First-principles data

The (1 1 1) surface of Ni₈N (Fm-3m) (12.3 Å film) was studied in MACE-MPA-0 (machine-learned potential), where its surface energy equals 2.41 J/m2. Within LDA, the (1 1 0) surface of sellaite (magnesium fluoride) (13.1 Å film) is found to have a surface energy of 0.94 J/m2. Within r²SCAN+D3(BJ)-ATM, the (10-10) surface of Sn₂In₃PdCa₃ (P-62m) (13.1 Å film) is found to have a surface energy of 0.92 J/m2. The (11-20) surface of Os₂SrO₆ (P-31m) (10.6 Å film) was studied in PBEsol (remark: doubtful: the cells may differ in a second way, such as a distortion that only some of them made, so their differences needn't come from the stated change), where its surface energy equals 0.82 J/m2. Within HSE06, the (11-20) surface of YCaTeSe (R3m) (8.4 Å film) (remark: doubtful: it includes the strain energy of another functional's geometry) is found to have a surface energy of 0.77 J/m2. The (1 1 0) surface of AgPtY₂ (P4/mmm) (9.9 Å film) was studied in PBEsol, where its surface energy equals 1.09 J/m2. Within r²SCAN, the (100) surface of WMo3C4 (Pmn21) (4.3 Å film) is found to have a surface energy of 3.71 J/m2. The (1 1 0) surface of L21 GaCo₂Nb (8.3 Å film) was studied in r²SCAN (remark: doubtful), where its surface energy equals 2.48 J/m2. Within PBEsol, the (11-20) surface of TlSbTeO₆ (P312) (5.3 Å film) is found to have a surface energy of 0.69 J/m2. The (1 0 0) surface of Rh₈Cr (I4/mmm) (8.0 Å film) was studied in PBEsol, where its surface energy equals 2.88 J/m2. Within PBEsol, the (010) surface of In3NAsSb (Cm) (8.2 Å film) is found to have a surface energy of 0.45 J/m2. The (1 0 0) surface of TaBa₂S₂Se₂ (I4/mmm) (11.9 Å film) was studied in PBEsol, where its surface energy equals 0.57 J/m2. Within r²SCAN, the (1 0 0) surface of Au₃Pd₄Sc (I4/mmm) (8.2 Å film) is found to have a surface energy of 1.45 J/m2. The (0 1 0) surface of SnRh₅ (C2/m) (5.8 Å film) was studied in PBEsol, where its surface energy equals 2.26 J/m2. Within HSE06, the (100) surface of SrPd2InSi (P4/nmm) (4.3 Å film) (remark: doubtful: it includes the strain energy of another functional's geometry) is found to have a surface energy of 0.86 J/m2. The (11-20) surface of Ni₂SrGe (R-3m) (4.1 Å film) was studied in OFR2 (remark: doubtful: it includes the strain energy of another functional's geometry), where its surface energy equals 1.21 J/m2.